Computed values

one Si atom on free-standing monolayer h-BN with a 21.8° tilt boundary of pentagons and heptagons, with B-B bonds, the relaxed defect's two sides differ, and one is called the upper by transition-state theory on HSE06-D3(BJ) on r2SCAN+rVV10 geometries (remark: not checked against measurements; bonds of the sheet break open; the atom probably desorbs more easily than it passes; rough, by a factor of ten or more; no tunnelling) → decadic log of the permeation rate constant (s⁻¹) from the landing site, approach from above, 25 °C -26.8, decadic log of the permeation rate constant (s⁻¹) from the landing site, approach from above, 400 °C -5.1
one Br atom on unsupported pristine monolayer MoS2 in the 1H phase by transition-state theory on r2SCAN+rVV10 (remark: not checked against measurements; bonds of the sheet break open; new bonds form within the sheet; the top may be in a higher spin state; the atom probably desorbs more easily than it passes; rough, by a factor of ten or more; no tunnelling) → log10 of the hopping rate in 1/s over the barrier through the sheet, from the landing position at 25 °C -137.6, base-10 logarithm of the rate prefactor in s⁻¹ for passing through the sheet from the landing position, T = 25 °C 11.1, log10 of the hopping rate in 1/s over the barrier through the sheet, from the landing position at 400 °C -54.7, base-10 logarithm of the rate prefactor in s⁻¹ for passing through the sheet from the landing position, T = 400 °C 11.1
one Cl atom on a free-standing trigonal-prismatic (1H) WS2 monolayer with one missing S in each face at the closest possible spacing by transition-state theory on HSE06-D3(BJ) on r2SCAN+rVV10 geometries (remark: not checked against measurements; bonds of the sheet break open; the atom probably desorbs more easily than it passes; rough, by a factor of ten or more; no tunnelling) → log10 of the hopping rate in 1/s over the barrier through the sheet, from the landing position at 25 °C -51.5, log10 of the hopping rate in 1/s over the barrier through the sheet, from the landing position at 400 °C -15.8